Simulation summary

N in the Σ19 (331)[1-10] symmetrical tilt grain boundary of fcc Cu (segregant areal density 0.9 nm^-2) was studied in PBEsol (remark: the same calculation in r2SCAN missed its lab check), where its strongest-binding-site segregation energy, relative to the most stable site in bulk Cu (negative if bound) equals -0.74 eV.